* Ba5BiIr4O18 (P1): GGA-PBEsol volume 15.7 Å³ per atom
* PtZnGa (Pnma): r²SCAN volume 15.2 Å³ per atom
* Pb15VS48 (P1): HSE calculated band gap 0.64 eV
* Cd5Te4Se (Imm2), (100) surface: r2SCAN+rVV10 surface energy 0.38 J/m²
* ScAl2Ge2 (P-3m1): r²SCAN mean energy of a set of vacancies 0.08 eV
* TaFeAs (Pnma): r²SCAN net moment 0.00 μB per atom
* LiScNiSn (F-43m): r²SCAN shear modulus 71 GPa, Young's modulus 172 GPa
* AuSCN (R3m): r²SCAN net moment 0.00 μB per atom